First-principles data

Task: estimate the r2SCAN + SOC result for conduction electrons in AgPF6 (Fm-3m).
Answer: Seebeck coefficient (1e+18 cm⁻³ doping, 900 K) -580 uV/K, Seebeck coefficient (1e+19 cm⁻³ doping, 900 K) -383 uV/K and Seebeck coefficient (1e+20 cm⁻³ doping, 900 K) -194 uV/K

Task: estimate the HSE06 + SOC result for conduction electrons in CaBi2ZrO6 (R3).
Answer: Seebeck coefficient (1e+18 cm⁻³ doping, 900 K) -708 uV/K, Seebeck coefficient (1e+19 cm⁻³ doping, 900 K) -510 uV/K, Seebeck coefficient (1e+20 cm⁻³ doping, 900 K) -313 uV/K and Seebeck coefficient (1e+21 cm⁻³ doping, 900 K) -128 uV/K

Task: estimate the HSE06 + SOC result for conduction electrons in Ba3Sc2O5Se (P4/mmm).
Answer: Seebeck coefficient (1e+18 cm⁻³ doping, 900 K) -610 uV/K, Seebeck coefficient (1e+19 cm⁻³ doping, 900 K) -413 uV/K, Seebeck coefficient (1e+20 cm⁻³ doping, 900 K) -228 uV/K and Seebeck coefficient (1e+21 cm⁻³ doping, 900 K) -85 uV/K

Q: What does r2SCAN + SOC give for p-type transport in LiHoS2 (R-3m)?
A: The Seebeck coefficient (1e+18 cm⁻³ doping, 900 K) is 716 uV/K, the Seebeck coefficient (1e+19 cm⁻³ doping, 900 K) is 518 uV/K, the Seebeck coefficient (1e+20 cm⁻³ doping, 900 K) is 322 uV/K and the Seebeck coefficient (1e+21 cm⁻³ doping, 900 K) is 154 uV/K.